According to SevenNet-0 (machine-learned potential), ordered Rb0.25Na0.75LiO [Pm] has a bulk modulus of 25 GPa. At the PET-OMat-S (machine-learned potential) level, the (11-20) face of CoNiSi4 [R-3m] (5.7 Å film) shows a surface energy of 1.5 J/m².